Calculated properties

hydrolytic cleavage of the indium–arsenic bond of the InAs model compound In(OH)₂(H₂O)-AsH₂ by H₃O⁺ in aqueous acid, 1 further explicit water, etchant at 1 mol/L, hydrolysis
functional: ωB97M-V/SMD//B3LYP-D4
remark: this method missed its lab check; includes the metal's uptake of water; the metal may hold too few waters; with so few waters the separated reactants lie too high, so the etchant seems too reactive
ΔE_elec of the reactant complex vs. separated reactants: -106.0 kJ/mol
electronic energy of the first transition state relative to the separated reactants (3 H transfers): -0.2 kJ/mol
electronic energy of the intermediate relative to the separated reactants (with the bond whole and no new group other than water on the metal): -63.0 kJ/mol
electronic energy of TS2 (In-As bond cleavage) relative to the separated reactants: -41.3 kJ/mol
electronic energy of the product complex relative to the isolated reactants: -44.2 kJ/mol

the aqueous cleavage of the Si-O bond of Si(OSiH3)(OH)F-OSiH3 (a cluster model of SiO2) by HF with H3PO4, 3 further explicit waters, etchant at 1 mol/L, its parts already together, associative path
functional: ωB97M-V/SMD//B3LYP-D4
remark: this method missed its lab check
ΔE_elec of the reactant complex vs. separated reactants: -39.9 kJ/mol
electronic energy of TS1 (Si–F bond formation and H transfer) relative to the separated reactants: -19.5 kJ/mol
Eel(TS2, H transfer) − Eel(separated reactants): -27.2 kJ/mol
ΔE_elec of INT2 (adduct) vs. separated reactants: -38.2 kJ/mol
electronic energy of the third saddle point (Si-O breaking) relative to the separated-reactant limit: -33.2 kJ/mol
electronic energy of the product complex relative to the isolated reactants: -48.4 kJ/mol

Ti-N bond scission of Ti(NH₂)₃-NHTi(NH₂)₃ by HCl in water, as a cluster model of nitrogen-rich Ti nitride, 3 further explicit waters, etchant at 1 mol/L, its parts already together, direct path with no adduct
functional: ωB97M-V/SMD//B3LYP-D4
remark: this method missed its lab check; includes the metal's uptake of water; the metal may hold too few waters; forms with a further bridge, which can be much lower, were left out
ΔE_elec of the reactant complex vs. separated reactants: -546.6 kJ/mol
transition-state electronic energy for Ti–N bond cleavage relative to separated reactants: -472.9 kJ/mol
electronic energy of the product complex relative to the isolated reactants: -521.8 kJ/mol

the aqueous cleavage of the Si-O bond of Si(NH2)3-OSiH3 (a cluster model of silicon oxynitride) by water (helped by NH3), 3 further explicit waters, etchant at 1 mol/L, associative path
functional: ωB97M-V/SMD//B3LYP-D4
remark: this method missed its lab check
ΔE_elec of the reactant complex vs. separated reactants: -43.2 kJ/mol
electronic energy of TS1 (Si–O bond formation and H transfer) relative to the separated reactants: -16.2 kJ/mol
electronic energy of the first intermediate (adduct) relative to the separated reactants: -30.8 kJ/mol
Eel(TS2, H transfer) − Eel(separated reactants): -19.4 kJ/mol
ΔE_elec of INT2 (adduct) vs. separated reactants: -81.0 kJ/mol
electronic energy of the third saddle point (Si-O breaking) relative to the separated-reactant limit: -8.6 kJ/mol